DFT results

Crystal & Symmetry & System & Functional & Remark & Formation energy [eV per atom] & experiment \\
\hline
In5N4As & Imm2, orthorhombic & - & DFT-HSE06 & - & 0.11 & - \\
MgHgS2 & Pmc21, orthorhombic & - & DFT-PBEsol & - & -0.80 & - \\
Pb3O4 & P21/c, monoclinic & - & MACE-MPA-0 (machine-learned potential) & doubtful: it includes the strain energy of another functional's geometry & -1.14 & Pb3O4 (tetragonal, P42/mbc): formation enthalpy = -734.7 kJ/mol (298 K) \\
Cd3SnS4 & P4/mmm, tetragonal & - & DFT (LDA) & - & -0.58 & - \\
LiCuAl2O4 & R-3m, rhombohedral & (2,2) superlattice & DFT-PBEsol & - & -2.38 & - \\
NbHf3C4 & Pmmm, orthorhombic & - & MACE-MPA-0 (machine-learned potential) & - & -0.92 & - \\
Sr2Ir2InSi & P4mm, tetragonal & - & DFT-HSE06 & - & -0.60 & - \\
TiMoNiAl & F-43m, cubic & - & DFT-HSE06 & - & -0.21 & - \\
CoB2 & Pmmn, orthorhombic & - & DFT-HSE06 & - & 0.12 & - \\
LaLu3Ag4O4 & I4mm, tetragonal & - & MACE-MPA-0 (machine-learned potential) & - & -2.15 & - \\
HfReS2Te2 & P3m1 & - & rVV10 & - & -0.50 & - \\
LuZrZnCd & I4/mmm, tetragonal & - & DFT-PBEsol & - & -0.21 & - \\